{"compound": "Mn6Te5S", "space_group": "R3", "method": "HISS", "computed direct band gap [eV]": 2.017, "largest single-site spin moment (m_max) [Bohr magnetons]": 4.620}
{"compound": "SnPtS4", "space_group": "P-4m2", "method": "r²SCANh", "computed direct band gap [eV]": 2.444}
{"compound": "ordered Cs0.5Rb0.5Ag3Te2", "space_group": "C2/m", "system": "-1.6% uniaxial strain along [001]", "method": "HSE06", "computed direct band gap [eV]": 2.902, "strain energy [meV atom⁻¹]": 0.376, "applied uniaxial stress (σ > 0 for tension) [GPa]": -0.186}
{"compound": "C4H6N2S2Pb", "space_group": "Pmmn", "method": "HISS", "computed direct band gap [eV]": 4.750}